Relaxed structures from a DFT study of the reaction O-WF5* + glycol → O-WF4(OCH2CH2OH)* + HF (co-reactant's ligand exchange; following O-H* + WF6 → O-WF5* + HF; the grafted W is bonded to one O of the surface) on α-cristobalite SiO2(101) with 4.9 single silanols per nm²

They can include metastable forms, forms that only their symmetry keeps from distorting, and reference structures, such as a clean host or a free molecule. Many lattices were held, and may come from another functional. Learned potentials proposed many of the starting structures, and made any amorphous part.

A slab (5 F, 15 H, 64 O, 32 Si and 1 W atoms), relaxed in r2SCAN+rVV10 with the first 40 atoms held:
117
Lattice="12.8567 0 0 -2.0524 12.6918 0 0 0 25" pbc="T T F"
H 7.08 2.814 6
H 3.353 5.987 6
H -0.375 9.16 6
H 8.755 12.333 6
H 1.73 0.184 6.474
H 10.859 3.357 6.474
H 7.132 6.53 6.474
H 3.405 9.703 6.474
O 5.86 1.102 7.332
O 2.133 4.275 7.332
O 11.262 7.448 7.332
O 7.535 10.621 7.332
Si 6.589 2.542 7.355
Si 2.862 5.715 7.355
Si -0.866 8.888 7.355
Si 8.264 12.061 7.355
Si 2.254 0.294 7.843
O 9.266 0.518 7.774
Si 11.383 3.467 7.843
O 5.539 3.691 7.774
Si 7.656 6.64 7.843
O 1.812 6.864 7.774
Si 3.929 9.813 7.843
O 10.942 10.037 7.774
O 0 2.816 7.898
O 9.129 5.989 7.898
O 5.402 9.162 7.898
O 1.675 12.335 7.898
Si 5.232 0.017 8.345
O 2.383 1.84 8.29
Si 1.505 3.19 8.345
O 11.512 5.013 8.29
Si 10.634 6.363 8.345
O 7.785 8.186 8.29
Si 6.907 9.536 8.345
O 4.058 11.358 8.29
O 7.806 2.577 8.414
O 4.078 5.75 8.414
O 0.351 8.923 8.414
O 9.48 12.096 8.414
Si 9.109 1.721 8.847
Si 10.778 11.239 8.847
O 10.409 2.678 8.866
Si 5.377 4.892 8.853
O 6.679 5.848 8.867
Si 1.648 8.065 8.852
O 2.955 9.018 8.869
O -0.771 12.189 8.867
O 5.265 0.641 9.835
O 1.56 3.839 9.819
O 10.651 7.006 9.826
O 6.916 10.154 9.84
O 8.945 1.132 10.344
O 5.178 4.305 10.345
O 1.435 7.489 10.346
O 10.544 10.661 10.333
O 0.171 2.114 11.204
Si 4.633 0.368 11.292
Si 0.916 3.549 11.265
O 9.236 5.342 11.266
Si 10.025 6.755 11.291
O 5.548 8.477 11.329
Si 6.335 9.89 11.32
O 1.844 11.623 11.273
O -0.131 4.721 11.62
O 3.602 1.547 11.665
O 9.02 7.959 11.67
O 5.303 11.086 11.697
Si -1.73 10.835 11.832
Si 9.496 1.364 11.851
Si 5.705 4.47 11.869
Si 1.956 7.633 11.871
O -0.266 10.163 11.916
O 7.181 3.845 12.036
O 3.432 6.994 12.015
O 10.956 0.724 12.074
O 9.6 2.925 12.223
O -1.564 12.393 12.229
Si 12.508 1.077 12.343
O 5.809 6.026 12.292
O 2.088 9.183 12.321
Si 1.239 10.559 12.339
O 5.829 0.412 12.394
O 2.08 3.569 12.39
Si 8.706 4.268 12.362
O 11.217 6.746 12.383
Si 4.956 7.394 12.374
O 7.518 9.941 12.41
Si 5.131 12.306 12.723
O 8.45 0.589 12.821
Si 3.388 2.705 12.784
O 4.684 3.671 12.836
Si -0.35 5.853 12.762
O 0.943 6.828 12.839
Si 8.848 9.1 12.816
O 10.127 10.083 12.845
O -0.146 1.765 13.805
O 5.125 8.088 13.837
O 1.329 11.283 13.788
O 8.79 4.88 13.857
H 0.743 1.697 14.185
O 3.03 2.058 14.23
O -0.686 5.148 14.186
H 9.663 5.075 14.22
O 4.933 11.691 14.249
H -0.398 4.236 14.308
O 8.714 8.484 14.301
H 7.91 8.001 14.509
H 3.597 1.363 14.586
H 4.707 7.68 14.6
H 1.551 10.744 14.554
F 3.172 10.22 15.649
F 5.149 0.132 15.721
W 4.435 11.554 16.003
F 5.654 10.223 16.367
F 7.684 0.166 16.506
F 3.865 11.515 17.767

A slab (2 C, 4 F, 20 H, 66 O, 32 Si and 1 W atoms), relaxed in r2SCAN+rVV10 with the first 40 atoms held:
125
Lattice="12.8567 0 0 -2.0524 12.6918 0 0 0 25" pbc="T T F"
H 7.08 2.814 6
H 3.353 5.987 6
H -0.375 9.16 6
H 8.755 12.333 6
H 1.73 0.184 6.474
H 10.859 3.357 6.474
H 7.132 6.53 6.474
H 3.405 9.703 6.474
O 5.86 1.102 7.332
O 2.133 4.275 7.332
O 11.262 7.448 7.332
O 7.535 10.621 7.332
Si 6.589 2.542 7.355
Si 2.862 5.715 7.355
Si -0.866 8.888 7.355
Si 8.264 12.061 7.355
Si 2.254 0.294 7.843
O 9.266 0.518 7.774
Si 11.383 3.467 7.843
O 5.539 3.691 7.774
Si 7.656 6.64 7.843
O 1.812 6.864 7.774
Si 3.929 9.813 7.843
O 10.942 10.037 7.774
O 0 2.816 7.898
O 9.129 5.989 7.898
O 5.402 9.162 7.898
O 1.675 12.335 7.898
Si 5.232 0.017 8.345
O 2.383 1.84 8.29
Si 1.505 3.19 8.345
O 11.512 5.013 8.29
Si 10.634 6.363 8.345
O 7.785 8.186 8.29
Si 6.907 9.536 8.345
O 4.058 11.358 8.29
O 7.806 2.577 8.414
O 4.078 5.75 8.414
O 0.351 8.923 8.414
O 9.48 12.096 8.414
Si 9.11 1.722 8.846
Si 1.643 8.066 8.847
Si 10.781 11.239 8.845
O 10.409 2.678 8.866
Si 5.377 4.891 8.855
O 6.678 5.849 8.867
O 2.956 9.012 8.871
O -0.771 12.192 8.866
O 5.269 0.633 9.838
O 1.568 3.847 9.814
O 10.649 7.007 9.826
O 6.923 10.128 9.856
O 8.952 1.125 10.339
O 1.365 7.502 10.334
O 10.572 10.659 10.332
O 5.186 4.308 10.351
O 0.193 2.101 11.181
Si 4.652 0.343 11.297
Si 0.929 3.54 11.257
O 9.241 5.34 11.262
Si 10.034 6.751 11.297
O 5.524 8.469 11.344
Si 6.347 9.865 11.34
O 1.878 11.588 11.279
O -0.129 4.698 11.622
O 3.605 1.509 11.673
O 9.039 7.951 11.701
O 5.327 11.073 11.722
Si 9.511 1.363 11.841
Si 1.932 7.605 11.839
Si -1.71 10.837 11.834
Si 5.71 4.459 11.879
O 3.406 6.949 11.864
O -0.246 10.163 11.947
O 7.191 3.847 12.044
O 10.973 0.723 12.063
O 9.616 2.925 12.204
O -1.537 12.398 12.225
Si 12.525 1.075 12.327
O 5.796 6.019 12.31
Si 4.895 7.351 12.331
O 2.106 9.143 12.335
O 5.849 0.399 12.395
O 2.097 3.557 12.377
Si 8.72 4.265 12.361
O 11.232 6.728 12.382
Si 1.27 10.534 12.354
O 7.509 9.881 12.456
Si 5.155 12.304 12.742
O 8.47 0.594 12.817
Si 3.394 2.68 12.777
O 4.693 3.64 12.835
Si -0.344 5.827 12.765
O 0.955 6.797 12.839
O 10.123 10.112 12.833
Si 8.874 9.085 12.86
O -0.129 1.777 13.786
O 1.391 11.257 13.802
O 8.815 4.865 13.857
O 4.9 7.885 13.874
H 0.769 1.731 14.149
O 3.014 2.029 14.219
O -0.675 5.119 14.188
H 9.685 5.084 14.212
H 4.25 8.539 14.174
H -0.424 4.192 14.285
O 4.988 11.706 14.266
O 8.838 8.51 14.352
H 3.502 1.253 14.518
H 1.694 10.742 14.557
H 8.113 7.964 14.732
H 6.087 7.426 15.029
F 3.509 9.784 15.296
O 6.844 7.266 15.631
W 4.638 11.17 15.987
O 6.091 10.078 16.124
F 3.067 12.191 16.084
H 7.943 9.459 16.671
F 5.513 12.608 16.746
C 6.54 7.83 16.892
C 6.909 9.297 16.988
H 5.478 7.699 17.132
H 7.127 7.298 17.647
F 4.152 10.564 17.693
H 6.757 9.662 18.011

A slab (2 C, 4 F, 20 H, 66 O, 32 Si and 1 W atoms), relaxed in r2SCAN+rVV10 with the first 40 atoms held:
125
Lattice="12.8567 0 0 -2.0524 12.6918 0 0 0 25" pbc="T T F"
H 7.08 2.814 6
H 3.353 5.987 6
H -0.375 9.16 6
H 8.755 12.333 6
H 1.73 0.184 6.474
H 10.859 3.357 6.474
H 7.132 6.53 6.474
H 3.405 9.703 6.474
O 5.86 1.102 7.332
O 2.133 4.275 7.332
O 11.262 7.448 7.332
O 7.535 10.621 7.332
Si 6.589 2.542 7.355
Si 2.862 5.715 7.355
Si -0.866 8.888 7.355
Si 8.264 12.061 7.355
Si 2.254 0.294 7.843
O 9.266 0.518 7.774
Si 11.383 3.467 7.843
O 5.539 3.691 7.774
Si 7.656 6.64 7.843
O 1.812 6.864 7.774
Si 3.929 9.813 7.843
O 10.942 10.037 7.774
O 0 2.816 7.898
O 9.129 5.989 7.898
O 5.402 9.162 7.898
O 1.675 12.335 7.898
Si 5.232 0.017 8.345
O 2.383 1.84 8.29
Si 1.505 3.19 8.345
O 11.512 5.013 8.29
Si 10.634 6.363 8.345
O 7.785 8.186 8.29
Si 6.907 9.536 8.345
O 4.058 11.358 8.29
O 7.806 2.577 8.414
O 4.078 5.75 8.414
O 0.351 8.923 8.414
O 9.48 12.096 8.414
Si 10.779 11.239 8.847
Si 9.111 1.724 8.85
O 10.411 2.679 8.866
Si 5.377 4.892 8.858
O 6.681 5.849 8.864
Si 1.642 8.062 8.851
O 2.954 9.012 8.869
O -0.772 12.19 8.868
O 5.247 0.635 9.837
O 1.554 3.848 9.813
O 10.712 7.014 9.812
O 6.898 10.129 9.861
O 1.365 7.478 10.327
O 10.542 10.666 10.336
O 8.96 1.164 10.361
O 5.207 4.314 10.359
O 0.212 2.086 11.201
O 9.253 5.31 11.163
Si 10.051 6.716 11.24
Si 4.643 0.362 11.309
Si 0.925 3.539 11.258
O 1.87 11.607 11.316
O 5.522 8.475 11.382
Si 6.328 9.869 11.354
O -0.154 4.684 11.62
O 9.025 7.911 11.581
O 3.605 1.536 11.691
Si 1.938 7.596 11.835
Si -1.72 10.822 11.833
O 5.349 11.085 11.794
Si 9.504 1.39 11.873
Si 5.702 4.502 11.893
O 3.403 6.929 11.866
O -0.256 10.164 11.908
O 10.969 0.763 12.102
O 7.195 3.909 12.097
O 9.604 2.951 12.272
Si 8.732 4.309 12.334
O 5.791 6.054 12.32
O 2.091 9.141 12.288
O -1.584 12.37 12.267
O 5.861 0.428 12.378
Si 12.53 1.079 12.358
O 2.095 3.591 12.367
O 11.196 6.712 12.379
Si 4.862 7.383 12.397
O 7.538 9.868 12.438
Si 1.256 10.522 12.36
Si 8.879 9.024 12.739
O 8.469 0.618 12.844
Si 3.389 2.715 12.789
O 4.695 3.666 12.843
Si -0.358 5.826 12.751
O 0.932 6.795 12.825
O 10.134 10.029 12.828
Si 5.145 12.331 12.79
O -0.092 1.78 13.811
O 8.953 5.071 13.769
O 1.285 11.17 13.838
O 4.685 7.949 13.884
H 0.819 1.744 14.148
H 9.85 4.993 14.13
H 8.773 7.272 14.123
O 2.978 2.104 14.234
O -0.733 5.121 14.173
O 8.732 8.241 14.178
H -0.379 4.236 14.324
O 4.941 11.818 14.341
H 5.41 8.375 14.398
H 1.806 10.772 14.545
H 3.586 1.482 14.66
H 7.416 8.756 15.116
F 5.015 0.513 15.301
O 6.522 9.059 15.388
F 3.112 10.72 15.954
W 4.337 12.15 16.061
F 7.41 1.002 16.177
C 6.289 8.87 16.769
H 5.267 8.497 16.892
O 5.568 11.131 16.904
H 6.979 8.141 17.211
H 7.454 10.587 17.387
C 6.439 10.192 17.492
F 3.539 12.628 17.681
H 6.186 10.103 18.554

A slab (2 C, 4 F, 20 H, 66 O, 32 Si and 1 W atoms), relaxed in r2SCAN+rVV10 with the first 40 atoms held:
125
Lattice="12.8567 0 0 -2.0524 12.6918 0 0 0 25" pbc="T T F"
H 7.08 2.814 6
H 3.353 5.987 6
H -0.375 9.16 6
H 8.755 12.333 6
H 1.73 0.184 6.474
H 10.859 3.357 6.474
H 7.132 6.53 6.474
H 3.405 9.703 6.474
O 5.86 1.102 7.332
O 2.133 4.275 7.332
O 11.262 7.448 7.332
O 7.535 10.621 7.332
Si 6.589 2.542 7.355
Si 2.862 5.715 7.355
Si -0.866 8.888 7.355
Si 8.264 12.061 7.355
Si 2.254 0.294 7.843
O 9.266 0.518 7.774
Si 11.383 3.467 7.843
O 5.539 3.691 7.774
Si 7.656 6.64 7.843
O 1.812 6.864 7.774
Si 3.929 9.813 7.843
O 10.942 10.037 7.774
O 0 2.816 7.898
O 9.129 5.989 7.898
O 5.402 9.162 7.898
O 1.675 12.335 7.898
Si 5.232 0.017 8.345
O 2.383 1.84 8.29
Si 1.505 3.19 8.345
O 11.512 5.013 8.29
Si 10.634 6.363 8.345
O 7.785 8.186 8.29
Si 6.907 9.536 8.345
O 4.058 11.358 8.29
O 7.806 2.577 8.414
O 4.078 5.75 8.414
O 0.351 8.923 8.414
O 9.48 12.096 8.414
Si 10.774 11.237 8.849
Si 9.109 1.722 8.851
O 10.41 2.678 8.864
Si 5.378 4.89 8.852
O 6.679 5.848 8.865
Si 1.65 8.065 8.853
O 2.954 9.02 8.868
O -0.773 12.186 8.868
O 5.262 0.65 9.83
O 1.548 3.829 9.826
O 10.675 7.014 9.819
O 6.907 10.169 9.831
O 5.187 4.293 10.342
O 10.508 10.659 10.331
O 8.944 1.158 10.357
O 1.461 7.487 10.355
O 0.131 2.148 11.248
O 9.207 5.347 11.203
Si 4.604 0.416 11.282
Si 0.903 3.571 11.277
Si 9.996 6.76 11.255
O 5.468 8.539 11.307
Si 6.275 9.943 11.297
O 1.761 11.698 11.263
O 3.596 1.629 11.617
O -0.112 4.787 11.61
O 8.979 7.962 11.596
O 5.277 11.167 11.649
Si 11.058 10.828 11.843
Si 9.451 1.391 11.88
Si 5.683 4.517 11.869
Si 1.941 7.712 11.885
O -0.331 10.162 11.926
O 10.912 0.763 12.131
O 7.16 3.907 12.098
O 3.4 7.079 12.145
O 5.794 6.088 12.21
O -1.638 12.388 12.237
O 9.568 2.958 12.254
O 2.044 9.271 12.283
Si 1.165 10.635 12.33
O 5.773 0.443 12.404
Si 12.471 1.092 12.377
O 2.056 3.606 12.411
Si 8.697 4.314 12.35
O 11.155 6.754 12.388
Si 4.954 7.453 12.401
O 7.458 9.961 12.396
Si -0.374 5.906 12.747
Si 5.074 12.329 12.75
O 8.385 0.636 12.833
Si 3.379 2.744 12.776
O 4.651 3.741 12.843
Si 8.76 9.073 12.761
O 10.047 10.053 12.84
O 0.871 6.953 12.861
O -0.139 1.759 13.842
O 8.892 5.026 13.805
O 1.226 11.348 13.778
O 5.116 8.03 13.903
H 0.761 1.684 14.192
O 3.034 2.048 14.201
H 9.77 4.941 14.201
O -0.686 5.203 14.182
H 5.995 8.24 14.245
O 8.418 8.34 14.167
O 4.875 11.651 14.217
H -0.322 4.323 14.336
H 8.698 7.423 14.277
H 3.561 1.298 14.507
H 0.526 8.353 14.502
H 0.99 10.722 14.491
H 2.936 7.836 15.095
O 0.497 9.051 15.174
O 3.253 9.805 15.455
F 3.007 12.504 15.843
C 2.772 8.552 15.907
W 4.343 11.197 15.937
F 5.752 9.99 16.133
C 1.308 8.653 16.276
H 0.983 7.685 16.676
F 5.483 12.437 16.726
H 3.365 8.241 16.776
H 1.167 9.412 17.048
F 3.788 10.854 17.695

A slab (2 C, 4 F, 20 H, 66 O, 32 Si and 1 W atoms), relaxed in r2SCAN+rVV10 with the first 40 atoms held:
125
Lattice="12.8567 0 0 -2.0524 12.6918 0 0 0 25" pbc="T T F"
H 7.08 2.814 6
H 3.353 5.987 6
H -0.375 9.16 6
H 8.755 12.333 6
H 1.73 0.184 6.474
H 10.859 3.357 6.474
H 7.132 6.53 6.474
H 3.405 9.703 6.474
O 5.86 1.102 7.332
O 2.133 4.275 7.332
O 11.262 7.448 7.332
O 7.535 10.621 7.332
Si 6.589 2.542 7.355
Si 2.862 5.715 7.355
Si -0.866 8.888 7.355
Si 8.264 12.061 7.355
Si 2.254 0.294 7.843
O 9.266 0.518 7.774
Si 11.383 3.467 7.843
O 5.539 3.691 7.774
Si 7.656 6.64 7.843
O 1.812 6.864 7.774
Si 3.929 9.813 7.843
O 10.942 10.037 7.774
O 0 2.816 7.898
O 9.129 5.989 7.898
O 5.402 9.162 7.898
O 1.675 12.335 7.898
Si 5.232 0.017 8.345
O 2.383 1.84 8.29
Si 1.505 3.19 8.345
O 11.512 5.013 8.29
Si 10.634 6.363 8.345
O 7.785 8.186 8.29
Si 6.907 9.536 8.345
O 4.058 11.358 8.29
O 7.806 2.577 8.414
O 4.078 5.75 8.414
O 0.351 8.923 8.414
O 9.48 12.096 8.414
Si 9.107 1.72 8.841
Si 1.653 8.067 8.849
O 10.409 2.676 8.867
Si 5.376 4.891 8.851
O 6.68 5.847 8.865
O 2.955 9.024 8.866
Si 10.779 11.237 8.851
O -0.775 12.193 8.867
O 5.24 0.66 9.825
O 1.527 3.823 9.832
O 10.68 6.982 9.836
O 6.921 10.178 9.83
O 8.93 1.102 10.322
O 5.17 4.301 10.338
O 1.476 7.494 10.347
O 10.57 10.657 10.344
Si 4.601 0.421 11.285
O 0.15 2.171 11.326
Si 0.91 3.601 11.303
O 9.196 5.384 11.3
Si 10.04 6.76 11.298
O 5.575 8.492 11.308
Si 6.326 9.92 11.305
O 1.774 11.696 11.284
O 9.058 7.998 11.622
O 3.599 1.625 11.66
O -0.11 4.801 11.653
O 5.287 11.106 11.687
Si 9.475 1.352 11.823
Si 5.729 4.485 11.848
Si 2.017 7.697 11.86
Si -1.727 10.84 11.854
O 7.192 3.822 11.992
O 3.481 7.048 12.046
O -0.263 10.181 11.995
O 10.927 0.689 12.052
O 9.621 2.921 12.14
O 5.875 6.047 12.23
O -1.575 12.407 12.23
Si 8.714 4.246 12.347
O 2.145 9.259 12.258
O 5.812 0.447 12.364
Si 12.461 1.062 12.369
O 2.091 3.638 12.409
O 11.202 6.75 12.426
Si 5.018 7.409 12.387
O 7.515 9.984 12.397
Si 1.255 10.603 12.366
Si 5.1 12.329 12.712
O 8.423 0.613 12.805
Si 3.403 2.771 12.795
O 4.705 3.728 12.846
Si -0.302 5.945 12.79
O 0.974 6.94 12.833
Si 8.824 9.111 12.774
O 10.105 10.097 12.862
O 1.37 11.286 13.827
O 12.548 1.641 13.901
O 8.896 4.8 13.857
O 5.121 8.002 13.89
O 3.047 2.137 14.244
O 8.474 8.408 14.196
O 4.889 11.751 14.239
H 0.584 1.766 14.254
O -0.506 5.298 14.266
H 6.001 8.145 14.26
H 9.348 4.162 14.446
H 8.936 7.593 14.421
H 1.827 10.86 14.56
H 3.702 1.564 14.666
H 10.973 2.41 14.717
H 0.292 5.178 14.787
O 10.09 2.598 15.084
F 5.354 0.8 15.449
O 7.962 0.771 16.033
W 4.579 12.209 15.998
F 3.101 11.052 16.144
H 10.505 1.058 16.415
C 9.996 2.028 16.379
H 7.973 2.754 16.492
F 5.626 10.826 16.64
C 8.543 1.852 16.745
H 10.45 2.685 17.135
F 6.246 0.037 17.76
H 8.432 1.642 17.815

A slab (2 C, 4 F, 20 H, 66 O, 32 Si and 1 W atoms), relaxed in r2SCAN+rVV10 with the first 40 atoms held:
125
Lattice="12.8567 0 0 -2.0524 12.6918 0 0 0 25" pbc="T T F"
H 7.08 2.814 6
H 3.353 5.987 6
H -0.375 9.16 6
H 8.755 12.333 6
H 1.73 0.184 6.474
H 10.859 3.357 6.474
H 7.132 6.53 6.474
H 3.405 9.703 6.474
O 5.86 1.102 7.332
O 2.133 4.275 7.332
O 11.262 7.448 7.332
O 7.535 10.621 7.332
Si 6.589 2.542 7.355
Si 2.862 5.715 7.355
Si -0.866 8.888 7.355
Si 8.264 12.061 7.355
Si 2.254 0.294 7.843
O 9.266 0.518 7.774
Si 11.383 3.467 7.843
O 5.539 3.691 7.774
Si 7.656 6.64 7.843
O 1.812 6.864 7.774
Si 3.929 9.813 7.843
O 10.942 10.037 7.774
O 0 2.816 7.898
O 9.129 5.989 7.898
O 5.402 9.162 7.898
O 1.675 12.335 7.898
Si 5.232 0.017 8.345
O 2.383 1.84 8.29
Si 1.505 3.19 8.345
O 11.512 5.013 8.29
Si 10.634 6.363 8.345
O 7.785 8.186 8.29
Si 6.907 9.536 8.345
O 4.058 11.358 8.29
O 7.806 2.577 8.414
O 4.078 5.75 8.414
O 0.351 8.923 8.414
O 9.48 12.096 8.414
Si 1.643 8.064 8.85
Si 10.781 11.241 8.844
Si 9.109 1.722 8.85
O 10.409 2.678 8.866
Si 5.376 4.892 8.852
O 6.681 5.844 8.868
O 2.954 9.012 8.869
O -0.772 12.194 8.865
O 5.276 0.624 9.844
O 1.562 3.846 9.815
O 10.641 6.985 9.836
O 6.947 10.147 9.842
O 5.17 4.303 10.344
O 1.366 7.491 10.332
O 10.578 10.665 10.333
O 8.942 1.153 10.355
O 0.145 2.125 11.179
O 5.53 8.447 11.247
Si 4.648 0.338 11.301
Si 0.907 3.551 11.253
O 9.236 5.34 11.328
Si 10.033 6.753 11.311
Si 6.327 9.854 11.304
O 1.834 11.606 11.274
O -0.139 4.722 11.614
O 3.622 1.529 11.667
O 9.039 7.962 11.691
O 5.301 11.061 11.661
Si 1.943 7.614 11.837
Si -1.721 10.866 11.838
Si 9.471 1.356 11.873
Si 5.678 4.475 11.871
O 3.416 6.963 11.857
O -0.267 10.186 11.988
O 10.944 0.738 12.09
O 7.152 3.845 12.059
O -1.556 12.429 12.219
Si 12.497 1.099 12.332
O 9.557 2.913 12.288
O 5.798 6.03 12.295
Si 4.906 7.385 12.307
O 2.092 9.158 12.298
O 5.826 0.352 12.423
O 2.069 3.55 12.377
Si 8.671 4.262 12.396
O 11.231 6.75 12.396
O 7.475 9.873 12.438
Si 1.262 10.543 12.363
Si 5.132 12.238 12.741
O 8.437 0.549 12.824
Si 3.378 2.688 12.772
O 4.658 3.675 12.842
Si -0.34 5.847 12.765
O 0.963 6.805 12.839
Si 8.858 9.113 12.828
O 10.088 10.156 12.825
O -0.144 1.803 13.789
O 4.891 8.036 13.783
O 1.414 11.238 13.823
O 8.721 4.882 13.908
H 0.756 1.749 14.146
O 3.009 2.024 14.212
O -0.682 5.126 14.182
H 9.604 5.086 14.246
O 4.993 11.547 14.228
H -0.415 4.203 14.276
O 8.828 8.532 14.327
H 5.579 7.701 14.385
H 3.468 1.217 14.471
H 1.842 10.725 14.521
H 8.129 7.912 14.601
H 7.022 6.068 15.32
O 6.862 7.019 15.394
F 3.28 10.025 15.596
O 5.961 9.646 16
W 4.791 11.067 15.994
F 3.601 12.475 16.314
F 6.136 12.231 16.531
C 6.514 7.409 16.732
H 7.811 9.131 16.653
H 5.46 7.18 16.92
C 6.769 8.891 16.887
H 7.136 6.88 17.462
F 4.513 10.656 17.808
H 6.532 9.193 17.914
